{"compound": "a-SiO₂ slab with 4.1 surface OH per nm²", "system": "reaction [C2H2N3]* + HfCp(NMe2)3 → NMe2* + [C2H2N3]Hf(C5H5)(NMe2)2 (HfCp(NMe2)3 = (cyclopentadienyl)tris(dimethylamido)hafnium) at a full inhibitor layer of 1,2,4-triazole (bound by triazole + OH* → C2H2N3* + H2O; 3.4 per nm²), 1.45 nm² cell, gas at 10 Pa", "method": "transition-state theory on HSE06-D3(BJ)//r2SCAN+rVV10", "remark": "not checked against measurements; a higher saddle may lie on the way; an unconfirmed saddle; one patch of a glass that a learned potential made; the by-product is still bonded; the slab has a lower form; with estimated vibrations", "log10 of the reverse rate constant in s⁻¹ (250 °C)": 7.6}
{"compound": "clean (0001) surface of ruthenium", "system": "reaction Ru(C6H6)(chd) → C12H13Ru* + H* (by C-H scission; Ru(C6H6)(chd) = (benzene)(1,3-cyclohexadiene)ruthenium) at a full inhibitor layer of (dimethylamino)trimethylsilane (bound by SiMe3(NMe2) → SiC5H14N* + ½ H2; 1.9 per nm²), 1.57 nm² cell, gas at 10 Pa", "method": "transition-state theory on r2SCAN+rVV10", "remark": "not checked against measurements; the inhibitors move aside, over an unknown barrier; with estimated vibrations", "log10 of the reverse rate constant in s⁻¹ (250 °C)": 6.8, "log10 of the reaction probability per collision (250 °C)": -0.1}
{"compound": "amorphous HfO2 with 6.7 OH per nm²", "system": "reaction [C6H5N]H* + Hf(NEtMe)4 → [C6H5N]Hf(NEtMe)3* + HNEtMe (Hf(NEtMe)4 = tetrakis(ethylmethylamido)hafnium) at a full inhibitor layer of aniline (bound by aniline + OH* → C6H6N* + H2O; 4.2 per nm²), less one molecule per cell,, 1.19 nm² cell, gas at 10 Pa", "method": "transition-state theory on r2SCAN+rVV10", "remark": "not checked against measurements; one patch of a glass that a learned potential made; with estimated vibrations", "log10 of the reverse rate constant in s⁻¹ (250 °C)": 11.4, "Arrhenius activation energy of desorption of the gaseous product (250 °C) [eV]": 0.17, "log10 of the prefactor of desorption of the gaseous product in s⁻¹ (250 °C)": 13.0, "log10 of the rate constant of desorption of the gaseous product in s⁻¹ (250 °C)": 11.3, "log10 of the reaction probability per collision (250 °C)": -9.6}
{"compound": "clean (110) surface of molybdenum", "system": "reaction Mo(NtBu)2(NMe2)2 → Mo(NtBu)2(NMe2)* + NMe2* (Mo(NtBu)2(NMe2)2 = bis(tert-butylimido)bis(dimethylamido)molybdenum) at a full inhibitor layer of ethanol (bound by EtOH → C2H5O* + ½ H2; 5.9 per nm²), less one molecule per cell,, 1.54 nm² cell, gas at 10 Pa", "method": "transition-state theory on r2SCAN+rVV10", "remark": "not checked against measurements; a lower path may exist; a product has no bond to the surface, and might desorb; from a constrained structure, not a true saddle; the inhibitors move aside, over an unknown barrier; the reference layer relaxed to a lower form; with estimated vibrations", "log10 of the reverse rate constant in s⁻¹ (250 °C)": -1.1}
{"compound": "clean TiN(100) surface", "system": "reaction RuO4 → RuO3* + O* at a full inhibitor layer of N,N-dimethylaniline (bound by PhNMe2 → C8H10N* + ½ H2; 2.2 per nm²), 1.78 nm² cell, gas at 10 Pa", "method": "transition-state theory on r2SCAN+rVV10", "remark": "not checked against measurements; an unconfirmed saddle; its electronic state is in doubt; with estimated vibrations", "log10 of the reverse rate constant in s⁻¹ (250 °C)": 9.0, "log10 of the reaction probability per collision (250 °C)": 0.0}
{"compound": "bare W(110)", "system": "reaction Ru(tmm)(CO)3 → C7H5O3Ru* + H* (by C-H scission; Ru(tmm)(CO)3 = tricarbonyl(trimethylenemethane)ruthenium), 1.13 nm² cell, gas at 10 Pa", "method": "transition-state theory on optB88-vdW//r2SCAN+rVV10", "remark": "r2SCAN+rVV10 missed its lab check on sticking probabilities", "log10 of the reverse rate constant in s⁻¹ (250 °C)": 4.5, "log10 of the reaction probability per collision (250 °C)": 0.0}
{"compound": "amorphous Al2O3 with 7.2 OH per nm²", "system": "reaction [C6H6N]* + MoOF4 → F* + [C6H6N]MoOF3 at a full inhibitor layer of aniline (bound by aniline + OH* → C6H6N* + H2O; 4.5 per nm²), 1.11 nm² cell, gas at 10 Pa", "method": "transition-state theory on rev-vdW-DF2//r2SCAN+rVV10", "remark": "not checked against measurements; from a constrained structure, not a true saddle; in the adsorbed product the ligand only bridges to the surface; one patch of a glass that a learned potential made; the slab has a lower form; the top may be a constrained point on the way into the layer; with estimated vibrations", "log10 of the reverse rate constant in s⁻¹ (400 °C)": 7.9}
{"compound": "amorphous Si3N4 with 4.3 NH2 and 4.3 NH per nm²", "system": "reaction aniline → NHPh* + H* (by N-H scission, opening one of the surface's Si-N bonds), 1.16 nm² cell, gas at 10 Pa", "method": "transition-state theory on HSE06-D3(BJ)//r2SCAN+rVV10", "remark": "r2SCAN+rVV10 missed its lab check on sticking probabilities; its edge-sharing tetrahedra may be unusually reactive; one patch of a glass that a learned potential made; the slab has a lower form", "log10 of the reverse rate constant in s⁻¹ (250 °C)": 0.0}
{"compound": "clean (111) surface of copper", "system": "reaction HfCl4 → HfCl3* + Cl* at a full inhibitor layer of hexanethiol (bound by HexSH → C6H13S* + ½ H2; 6.1 per nm²), 1.48 nm² cell, gas at 10 Pa", "method": "transition-state theory on r2SCAN+rVV10", "remark": "not checked against measurements; a product has no bond to the surface, and might desorb; an inhibitor lifts off the surface, over an unknown barrier; from a constrained structure, not a true saddle; includes a rearrangement of the surface; the inhibitors move aside, over an unknown barrier; the top may be a constrained point on the way into the layer; with estimated vibrations", "log10 of the reverse rate constant in s⁻¹ (250 °C)": 3.7}